crystal & system & theory & remark & average Sb–host bond length for Sb in the second atomic layer [Å] \\
\hline
clean InN(0001)-2×2 with In adatoms & neutral Sb atom on N's site, 1.30 nm² cell & r2SCAN+rVV10 & includes a rearrangement of the surface; its electronic state is in doubt & 2.77 \\